When substitutional O on the C site at the C-core 30° Shockley partial in the basal plane of carborundum in P6_3mc, No. 186 (4H polytype, Burgers vector 1/3⟨1-100⟩, line along ⟨11-20⟩, glide plane (0001), core structure: glide set, with its core atoms paired along the line, one defect per 12.3 Å of line) is calculated with HSE06 on r2SCAN geometries (remark: the same calculation in r2SCAN missed its lab check in Si), the defect–dislocation binding energy at EF = EV + 0.46 eV, positive for attraction is 2.04 eV and the defect–dislocation binding energy at EF = EV + 2.39 eV, positive for attraction is 4.69 eV.
When Si-site Ti impurity at the 90-degree Shockley partial dislocation in elemental silicon in Fd-3m, No. 227 (Burgers vector 1/6⟨112⟩, line along ⟨110⟩, glide plane (111), core structure: glide set, with the double-period reconstruction, one defect per 15.4 Å of line) is calculated with r²SCAN (remark: this method missed its lab check), the defect–dislocation binding energy at EF = EV + 0.07 eV, positive for attraction is 1.02 eV and the defect–dislocation binding energy at EF = EV + 0.59 eV, positive for attraction is 1.03 eV.
We ran HSE06 on r2SCAN geometries on Mn on Ga's site at the As core of the 90° Shockley partial in GaAs in F-43m (Burgers vector 1/6⟨112⟩, line along ⟨110⟩, glide plane (111), core structure: glide set, with the double-period reconstruction, one defect per 16.0 Å of line) (remark: the same calculation in r2SCAN missed its lab check in Si; includes the potential of a charged line, which depends on the cell) and found that its defect–dislocation binding energy at EF = EV + 0.25 eV, positive for attraction is 0.78 eV and its defect–dislocation binding energy at EF = EV + 1.11 eV, positive for attraction is 0.78 eV.
When substitutional Co (W site) at the mixed-character 1/2⟨111⟩ dislocation with 71° between line and Burgers vector in wolfram in Im-3m, No. 229 (Burgers vector 1/2⟨111⟩, line along ⟨111⟩, glide plane (110), one defect per 8.2 Å of line) is calculated with r2SCAN on PBEsol geometries (remark: this method missed its lab check; relaxed with another moment than this method's), the binding energy to the dislocation (positive = attractive) is 1.27 eV.
We ran r2SCAN on PBEsol geometries on Ni on Mo's site at the 1/2⟨111⟩ screw dislocation in Mo in Im-3m (Burgers vector 1/2⟨111⟩, line along ⟨111⟩, one defect per 8.1 Å of line) (remark: this method missed its lab check in other metals) and found that its binding energy to the dislocation (positive = attractive) is 0.91 eV.